Calculated properties

compound, system, functional, remark, XPS chemical shift ΔE_b of the O 1s level relative to its mean in the defect-free film [eV]
underdense amorphous InGaZnO4 of density 5.53 g/cm³, "O atom (neighbours Ga at 1.96 Å (which has 4 O), In at 2.21 Å (5 O), In at 2.21 Å (5 O), In at 2.23 Å (6 O)), defect-free, quenched sample 8", HSE06 ΔSCF on r2SCAN geometries, not checked against measurements; a learned potential made the glass, 0.43